First-principles data

[DFT-r2SCAN] Au9 Hf2 Ti1 in P-3m1, No. 164: net spin moment = 0.18 μ_B/atom
[DFT-r2SCAN] Mg4ZnCdS6 in C2/m: volume per atom = 17.9 A^3/atom
[DFT-PBEsol] ordered Mg0.5Cd0.25Zn0.25Te in R3m, No. 160: volume per atom = 32.2 A^3/atom
[DFT-PBEsol] VCu2Zn in P4/mmm: lowest optical phonon frequency at Γ (imaginary shown as negative) = 131.1 1/cm, phonon-limited in-plane resistivity ρab at room temperature = 12.89 μΩ·cm, phonon contribution to the c-axis resistivity at room temperature = 25.12 μΩ·cm, e-ph coupling constant = 0.612, mean free path le of conduction electrons at room temperature = 6.319 nm
[DFT-PBEsol] Al2 B2 Ga2 P3 Sb3 in C2, No. 5 (remark: doubtful: the gap is so narrow that the bands may be inverted): electron effective mass m* = 0.28 mₑ
[DFT-r2SCAN] Mg3Zn2S2SeTe2 in Cm: E_form = -1.07 eV per atom
[PET-MAD-S 1.6 (machine-learned potential)] ordered Ba0.5Sr0.5FBr in P4mm, No. 99: volume per atom = 23.7 A^3/atom
[DFT-r2SCAN] Li2CaMgBr4Cl2 in P1, -1% uniaxial strain along [010]: volume per atom = 24.7 A^3/atom
[DFT-r2SCAN] L12 Ni3Pd in Pm-3m, No. 221 (remark: without LO-TO splitting): highest-frequency Γ mode without LO–TO splitting = 272 1/cm
[DFT-r2SCAN] Ag1 O2 Sr1 in P4/mmm, No. 123: volume per atom = 14.9 A^3/atom
[PET-MAD-S 1.6 (machine-learned potential)] CsScS2 in R-3m: E_form = -2.01 eV per atom
[LDA+U] Zn4SeTe3 in Pmm2: electron effective mass m* = 0.11 mₑ
[DFT-HSE06] Sr2CaMg6N6 in P-31m: computed energy band gap = 2.97 eV
[DFT-HSE06] Mg3 Se5 Sn3 Te1 in P3m1, No. 156: computed min. direct gap = 1.672 eV, mh* (harmonic average over directions) = 1.360 mₑ
[HSE03] ordered Mg0.25Hg0.25Zn0.5S in P3m1, No. 156: computed min. direct gap = 1.811 eV, mh* (harmonic average over directions) = 0.519 mₑ
[DFT-PBEsol] Nb1 W1 in Cmmm, No. 65: volume per atom = 16.4 A^3/atom